DFT results

crystal; space group; case; method; remark; formation energy [eV]
Sn2S3Se; Ima2; neutral interstitial H, 24-atom cell, from the pure elements; SCAN; doubtful: it includes the strain energy of another functional's geometry; 0.52
zinc blende ZnS; -; neutral interstitial H, 32-atom cell, from the pure elements; PBEsol; -; 2.39
Pb4TeSe3; Pm-3m; neutral Te vacancy, 32-atom cell, from the pure elements; r²SCAN+rVV10; -; 1.93
barium aluminum tantalate; P4/mmm; neutral O vacancy (next to 1 Al and 1 Ta), 40-atom cell, from the pure elements; LDA; doubtful: it includes the strain energy of another functional's geometry; 6.57
γ-gallium selenide; -; neutral Se self-interstitial, 28-atom cell, Se-rich; PBE+D3(BJ); -; 0.94
CdZnSSe; P3m1; neutral Cd vacancy (site 1 of 3), 36-atom cell, from the pure elements; SevenNet-0 (machine-learned potential); -; 2.24
selenium monosulfide; C2; neutral Se-on-S antisite defect (site 2 of 2), 24-atom cell, S-rich; PBEsol; -; -0.16
tetragonal hafnium oxide; -; neutral Hf self-interstitial, 24-atom cell, Hf-rich; AM05; doubtful: it includes the strain energy of another functional's geometry; 3.92